Simulation summary

According to r2SCAN+rVV10, Au2BrF (space group Cmm2) has a minimum optical phonon frequency at q = 0 of 61 cm⁻¹ and a maximum phonon frequency ω_max at Γ (with NAC) of 411 cm⁻¹.
According to r2SCAN+rVV10, CaMg2Sb2 (space group P-3m1) has a minimum optical phonon frequency at q = 0 of 81 cm⁻¹, a maximum phonon frequency ω_max at Γ (with NAC) of 265 cm⁻¹ and an average frequency of the IR-active modes of 170 cm⁻¹.
At the r2SCAN+rVV10 level, CuKTe (space group P63/mmc) shows a minimum optical phonon frequency at q = 0 of 45 cm⁻¹ and a maximum phonon frequency ω_max at Γ (with NAC) of 194 cm⁻¹.
At the r2SCAN+D4 level, AuNH3Br (space group P21/m) shows a minimum optical phonon frequency at q = 0 of 22 cm⁻¹ and a maximum phonon frequency ω_max at Γ (with NAC) of 3547 cm⁻¹.
At the DFT-PBEsol level, Pb2Mg4CaGe (space group P4/mmm) shows a minimum optical phonon frequency at q = 0 of 36 cm⁻¹, a maximum zone-center phonon frequency without the nonanalytic correction of 251 cm⁻¹ and a vibrational frequency of calcium moving in phase with its own copies of 91 cm⁻¹.
At the r2SCAN+rVV10 level, Bi2Pb5O4F8 (space group Imm2) shows a minimum optical phonon frequency at q = 0 of 23 cm⁻¹, a maximum phonon frequency ω_max at Γ (with NAC) of 500 cm⁻¹ and a minimum eigenvalue of the static dielectric tensor of 19.13.
At the r2SCAN+rVV10 level, GaTeI (space group P21/c) shows a minimum optical phonon frequency at q = 0 of 32 cm⁻¹, a maximum phonon frequency ω_max at Γ (with NAC) of 246 cm⁻¹ and a minimum eigenvalue of the static dielectric tensor of 5.73.
At the r2SCAN+rVV10 level, Hg2Sb3I (space group C2/c) shows a minimum optical phonon frequency at q = 0 of 22 cm⁻¹, a maximum phonon frequency ω_max at Γ (with NAC) of 182 cm⁻¹ and an average frequency of the IR-active modes of 48 cm⁻¹.